First-principles data

- amorphous Ga-Zn mixed oxide with a molar Ga-to-Zn ratio of 5:1, O atom (bonded to 3 Ga; 3.03 Å from the defect) at an O vacancy (charge 0; the missing O was bonded to 3 Ga; nearest metals Ga at 1.5 Å, Ga at 1.6 Å, Ga at 2.2 Å, Ga at 3.1 Å and Zn at 3.5 Å): HSE06 on r2SCAN geometries (remark: such values missed their lab check; a learned potential made the glass) C_Q(¹⁷O) 5.15 MHz
- amorphous In-Ga-Zn-O (In:Ga:Zn = 2:3:1), O atom (bonded to 2 In, 1 Ga and 1 Zn; 3.34 Å from the defect) at an O vacancy (charge +2; the missing O was bonded to 1 In, 2 Ga and 1 Zn; nearest metals In at 2.0 Å, Ga at 2.0 Å, Zn at 2.2 Å, Ga at 2.4 Å and Ga at 3.4 Å): LAK on r2SCAN geometries (remark: such values missed their lab check; a learned potential made the glass; includes a lasting rearrangement of the glass) C_Q(¹⁷O) 4.47 MHz
- amorphous In-Zn oxide (In:Zn = 2:1), O atom (bonded to 2 In and 2 Zn; 3.75 Å from the defect) at interstitial H (charge -1; as a hydroxyl; nearest metals Zn at 2.2 Å, In at 2.3 Å, In at 2.4 Å, In at 2.6 Å and Zn at 2.7 Å): LAK on r2SCAN geometries (remark: such values missed their lab check; a learned potential made the glass; it may ionize in a larger cell; metals trap two of the electrons, and in HSE06 such forms are almost never as stable as charge +1; includes a lasting rearrangement of the glass) C_Q(¹⁷O) 5.62 MHz
- amorphous In-Ga-Zn-O (In:Ga:Zn = 5:1:3), O atom (bonded to 1 In, 1 Ga and 2 Zn; 3.36 Å from the defect) at an O vacancy holding one H (charge +1; as H on metal; the missing O was bonded to 2 In and 2 Zn; nearest metals Zn at 1.9 Å, Zn at 2.0 Å, In at 2.2 Å, In at 2.4 Å and Ga at 3.3 Å): DFT (r2SCAN) (remark: such values missed their lab check; a learned potential made the glass) C_Q(¹⁷O) -1.22 MHz, electric-field-gradient (EFG) asymmetry η 0.49
- amorphous In-Ga mixed oxide with a molar In-to-Ga ratio of 1:2, O atom (bonded to 1 In and 2 Ga; 2.50 Å from the defect) at an O vacancy (charge +2; the missing O was bonded to 3 Ga; nearest metals Ga at 1.8 Å, Ga at 2.1 Å, Ga at 2.8 Å, In at 3.1 Å and Ga at 3.5 Å): DFT (r2SCAN) (remark: such values missed their lab check; a learned potential made the glass) C_Q(¹⁷O) 3.69 MHz, electric-field-gradient (EFG) asymmetry η 0.24
- amorphous In-Zn mixed oxide with a molar In-to-Zn ratio of 1:1, O atom (bonded to 1 In and 2 Zn; 3.49 Å from the defect) at interstitial H (charge -1; as H on metal; nearest metals Zn at 1.7 Å, In at 1.9 Å, Zn at 2.9 Å, Zn at 3.3 Å and Zn at 3.4 Å): LAK on r2SCAN geometries (remark: such values missed their lab check; a learned potential made the glass; usually not the lowest form at this charge; includes a lasting rearrangement of the glass) C_Q(¹⁷O) 4.74 MHz
- amorphous In-Ga-Zn oxide (In:Ga:Zn = 4:1:1), O atom (bonded to 4 In at 2.08 to 2.47 Å), defect-free, quenched sample 7: LAK on r2SCAN geometries (remark: such values missed their lab check; a learned potential made the glass) C_Q(¹⁷O) -2.28 MHz
- amorphous In-Ga-Zn oxide (In:Ga:Zn = 1:3:2), O atom (bonded to 2 Ga and 1 Zn; 3.79 Å from the defect) at an O vacancy (charge +2; the missing O was bonded to 2 Ga and 1 Zn; nearest metals Ga at 1.9 Å, Zn at 2.6 Å, Ga at 2.6 Å, Ga at 3.3 Å and Zn at 3.4 Å): LAK on r2SCAN geometries (remark: such values missed their lab check; a learned potential made the glass) C_Q(¹⁷O) 5.54 MHz